{"compound": "SrPb2O2Cl2", "space_group": "C2/m", "system": "sheet, 2 layers", "method": "DFT (r2SCAN)", "ionisation energy [eV]": 6.25}
{"compound": "SbSeCl", "system": "I substituting for Cl in a sheet, 1 in 12", "method": "MS1", "remark": "doubtful", "ionisation energy [eV]": 5.85}
{"compound": "CaGeSeO6(11-20) surface", "space_group": "P312", "system": "t_film = 7.3 Å", "method": "DFT (r2SCAN)", "ionisation energy [eV]": 7.41}
{"compound": "SrSn5Te6(010) surface", "space_group": "C2/m", "system": "t_film = 20.2 Å", "method": "SG4", "ionisation energy [eV]": 4.60}
{"compound": "Cs2BaSn2S4(010) surface", "space_group": "C2/m", "system": "t_film = 8.3 Å", "method": "DFT (PBEsol)", "ionisation energy [eV]": 3.52}
{"compound": "Ba2TbNbO6(100) surface", "space_group": "I4/m", "system": "t_film = 5.9 Å", "method": "HISS", "ionisation energy [eV]": 6.03}
{"compound": "SrCa2Te3(010) surface", "space_group": "Immm", "system": "t_film = 6.4 Å", "method": "DFT (PBEsol)", "ionisation energy [eV]": 4.79}
{"compound": "YAlCO", "space_group": "P63mc", "system": "(11-20) surface, 8.6 Å film", "method": "DFT (LDA)", "ionisation energy [eV]": 3.71}
{"compound": "ScTeI", "space_group": "P3m1", "system": "two-dimensional crystal, 1L", "method": "r2SCAN+D3(BJ)", "remark": "doubtful", "ionisation energy [eV]": 5.33}
{"compound": "Na2PtI6", "space_group": "R-3", "system": "two-dimensional crystal, 2-layer stack", "method": "HSE06+D3(BJ)", "ionisation energy [eV]": 6.88}
{"compound": "SrPbSe2", "space_group": "P4/mmm", "system": "(110) surface, 18.4 Å film", "method": "hybrid DFT (HSE06)", "ionisation energy [eV]": 4.50}
{"compound": "Ba2NH(11-20) surface", "space_group": "P-3m1", "system": "t_film = 9.6 Å", "method": "SCAN", "ionisation energy [eV]": 1.86}